Calculated properties

Task: estimate the r2SCAN result for Li₃Np₃TiS₈ in No. 166.
Answer: magnetic moment at the Np site 3.52 μB and magnetic moment at the Ti site 0.41 μB

Task: estimate the r2SCAN result for Hf₃FeRh₂ in No. 123.
Answer: magnetic moment at the Fe site 1.67 μB and magnetic moment at the Rh site 0.14 μB

Q: What does r2SCAN give for RbIr(PO₄)₂ in No. 148?
A: The magnetic moment at the Ir site is 0.76 μB.

Q: What does r2SCAN give for KSr₂PuO₆ in No. 14?
A: The magnetic moment at the Pu site is 1.16 μB.

Task: estimate the r²SCAN+U+rVV10 result for CsK2TiBr6 in P1.
Answer: magnetic moment at the Ti site 0.89 μB

Q: What does r2SCAN give for Ti2VMo6 in C2/m?
A: The magnetic moment at the Ti site is 0.09 μB and the magnetic moment at the V site is 0.49 μB.

Q: What does r²SCAN+rVV10 give for K₄FeSe₄ in No. 137?
A: The magnetic moment at the Fe site is 3.21 μB and the magnetic moment at the Se site is 0.05 μB.

Task: estimate the r2SCAN result for Ag3AmSe3 in R-3.
Answer: magnetic moment at the Ag site -0.03 μB, magnetic moment at the Am site 6.15 μB and magnetic moment at the Se site -0.10 μB

Q: What does r2SCAN give for ZrMn₃B₂ in No. 191?
A: The magnetic moment at the Zr site is -0.38 μB, the magnetic moment at the Mn site is 2.09 μB and the magnetic moment at the B site is -0.17 μB.

Q: What does r²SCAN+rVV10 give for Rb₂CuMnSe₄ in No. 70?
A: The magnetic moment at the Cu site is -0.15 μB, the magnetic moment at the Mn site is 2.54 μB and the magnetic moment at the Se site is -0.09 μB.

Q: What does r2SCAN give for BaAgAl₂ in No. 166?
A: The magnetic moment at the Ba site is 0.12 μB and the magnetic moment at the Al site is 0.06 μB.

Task: estimate the r2SCAN result for NaTl2IrO6 in R3.
Answer: magnetic moment at the Ir site 0.84 μB

Q: What does r2SCAN give for Y₃MgC in No. 221?
A: The magnetic moment at the Y site is 0.07 μB, the magnetic moment at the Mg site is 0.22 μB and the magnetic moment at the C site is -0.05 μB.

Task: estimate the r2SCAN result for Sc2Mn3Fe in Cmcm.
Answer: magnetic moment at the Sc site -0.46 μB and magnetic moment at the Fe site 2.40 μB

Q: What does r²SCAN+U give for FeTi₄(PO₄)₆ in No. 5?
A: The magnetic moment at the Fe site is 3.55 μB.

Task: estimate the r²SCAN+rVV10 result for K₃Na₃ScBr₈ in No. 166.
Answer: magnetic moment at the Sc site 0.71 μB